First-principles data

isolated Se atom on free-standing pristine single-layer 1H-MoS2 by RPBE-D3(0) on r²SCAN+rVV10 geometries (remark: r2SCAN+rVV10 missed the one such barrier measured; bonds of the sheet break open; the guest pulls one of the sheet's atoms from its place; partly strain, at r2SCAN+rVV10's lattice constant) -> energy relative to the free atom (at the transition state for passing through) 5.16 eV
amorphous indium gallium zinc oxide with an atomic ratio of In:Ga:Zn = 3:2:1, 24 Ga atoms, pristine, quenched model 8 by HSE06 on r²SCAN geometries (remark: such values missed their lab check; a learned potential made the glass) -> mean size of the quadrupole coupling C_Q of ⁷¹Ga (over all) 15.1 MHz, mean size of the quadrupole coupling C_Q of ⁷¹Ga (over the 15 bonded to 4 O) 16.5 MHz, mean size of the quadrupole coupling C_Q of ⁷¹Ga (over the 9 bonded to 5 O) 12.9 MHz
amorphous indium gallium zinc oxide with an atomic ratio of In:Ga:Zn = 1:3:2, O atom (bonded to 2 In and 2 Zn; 2.87 Å from the defect) at an O vacancy (charge +2; the missing O was bonded to 1 In and 2 Ga; nearest metals In at 2.2 Å, Ga at 2.4 Å, Ga at 2.8 Å, Ga at 2.9 Å and Zn at 3.0 Å) by LAK on r²SCAN geometries (remark: such values missed their lab check; a learned potential made the glass) -> quadrupole coupling C_Q of ¹⁷O -1.71 MHz
In-Ga-O in the amorphous phase (In:Ga at. ratio 3:1), O atom (bonded to 4 In; 3.23 Å from the defect) at interstitial H (charge -1; as a hydroxyl; nearest metals In at 2.3 Å, In at 2.4 Å, In at 2.7 Å, In at 2.9 Å and In at 2.9 Å) by HSE06 on r²SCAN geometries (remark: such values missed their lab check; a learned potential made the glass; metals trap two of the electrons, and in HSE06 such forms are almost never as stable as charge +1) -> quadrupole coupling C_Q of ¹⁷O -2.20 MHz
SiO2/GaN(1-100), N atom (bonded to 1 Si at 1.78 Å and 3 Ga at 1.89 to 1.99 Å; 1.9 Å from the defect's centre; 0.9 Å into the GaN from the interface) at a Ga dangling bond (backed by three N) (charge +1; 1.0 Å into the GaN from the interface) in a stack by HSE06 ΔSCF (remark: atoms' shifts narrowly missed their lab check; one small model of the interface) -> core-level N 1s binding-energy shift (relative to the same atom without the defect) 1.12 eV
H-precovered AlN(0001), reaction Ga(C2H5)3(g) + H* → Ga(C2H5)2* + C2H6(g) (exchange with a surface group; the molecule's C atom bonds to the surface group's H atom, and the rest of the molecule stays on the surface) at a surface Al atom, H on 3 of every 4 surface atoms, 1.00 nm² slab cell by r²SCAN+rVV10 (remark: other bonds change too) -> zero-point correction to the reaction energy (from the separated reactants to the separated products) 0.09 eV
C_O near the a-SiO2/a-InGaZnO4 interface, 1.2 Å into the a-SiO2 from interface 1 by HSE06 hybrid DFT (remark: one site in one model; one charge is only metastable; this method missed its lab check) -> transition level above valence band of amorphous InGaZnO4 (0/-1) 3.02 eV, transition level above valence band of amorphous InGaZnO4 (-1/-2) 3.94 eV
amorphous indium gallium zinc oxide with an atomic ratio of In:Ga:Zn = 10:1:1, O atom (of a hydroxyl; neighbours In at 2.16 Å (which has 5 O), In at 2.29 Å (6 O), In at 2.46 Å (6 O); H at 0.972 Å; 0.97 Å from the defect) at interstitial H (charge +1; as a hydroxyl; nearest metals In at 2.7 Å, In at 2.7 Å, In at 2.7 Å, In at 3.2 Å and In at 3.2 Å) by r2SCAN meta-GGA (remark: not checked against measurements; a learned potential made the glass; the structure isn't a minimum in HSE06; without the cell's charged background, about 0.2 eV higher per unit of positive charge; with the core hole its sign may differ) -> initial-state O 1s binding-energy shift (relative to its element's mean in the defect-free film) 0.80 eV, initial-state O 1s binding-energy shift (relative to the same atom without the defect) 1.72 eV